Simulation summary

## Li4Ca2MgSi2N6 (C2/m)
optB88-vdW results
calculated maximum gap around the Fermi energy: 3.375 eV
calculated ε(lowest unoccupied) − ε(highest occupied): 3.375 eV